Crystal & System & Method & Remark & Enthalpy at 298 K with respect to the infinitely separated reactants [kJ mol⁻¹] \\
\hline
pre-reactive complex for the oxidative addition reaction Pt(CH$_3$)$_2$(CO) + N$_2$H$_4$ → Pt(CH$_3$)$_2$(NH$_2$)$_2$(CO) in the gas phase & spin multiplicity 1 & PW6B95-D3(BJ)//ωB97X-D3(BJ) & not checked against measurements & -107.7 \\